Calculations on the reaction O2* → 2 O* on Ru(10-15) precovered with 2.2 tmm per nm² (1.35 nm² cell, tmm: trimethylenemethane) with r2SCAN+rVV10//rev-vdW-DF2 (remark: the same calculation in rev-vdW-DF2 missed its lab check on clean surfaces' barriers; counts from the reactant's rearranged layer; the search may have missed a lower arrangement of the layer; any barrier to entering the layer is left out; no saddle was found on the path) yield an apparent barrier along the proposed path, referenced to the gas-phase reactant of -2.95 eV.